Simulation summary

According to r2SCAN meta-GGA, VMnGe (vanadium manganese germanide) (space group #62) has a first-neighbor distance r(Mn–Ge) of 2.45 Å and a first-neighbor distance r(V–Ge) of 2.58 Å.
According to r²SCAN+rVV10, Cs3Er2I9 (cesium erbium iodide) (space group #194) has a first-neighbor distance r(Er–I) of 2.89 Å and a first-neighbor distance r(Cs–I) of 4.08 Å.
According to r2SCAN meta-GGA, La2Pd6Ge3 (lanthanum palladium germanide) (space group #189) has a first-neighbor distance r(Pd–Ge) of 2.50 Å and a first-neighbor distance r(La–Pd) of 3.05 Å.
At the r²SCAN+rVV10 level, Na2Ga2Te3Se (space group #5) shows a first-neighbor distance r(Ga–Se) of 2.41 Å, a first-neighbor distance r(Ga–Te) of 2.61 Å and a first-neighbor distance r(Na–Se) of 2.87 Å.
According to r2SCAN meta-GGA, Eu3O4Br (space group #63) has a first-neighbor distance r(Eu–O) of 2.23 Å and a first-neighbor distance r(Eu–Br) of 3.20 Å.
According to r2SCAN meta-GGA, intermetallic BaAgIn3 (space group #63) has a first-neighbor distance r(Ag–In) of 2.77 Å and a first-neighbor distance r(Ba–In) of 3.63 Å.
At the r2SCAN meta-GGA level, intermetallic CaCu3Sn2 (space group #12) shows a NN Cu–Cu separation of 2.39 Å, a first-neighbor distance r(Cu–Sn) of 2.54 Å and a first-neighbor distance r(Ca–Cu) of 3.02 Å.
According to r2SCAN meta-GGA, Ti5GeSb2 (space group #140) has a NN Ge–Ge separation of 2.59 Å, a NN Ti–Ti separation of 2.59 Å, a first-neighbor distance r(Ti–Ge) of 2.69 Å and a first-neighbor distance r(Ti–Sb) of 2.74 Å.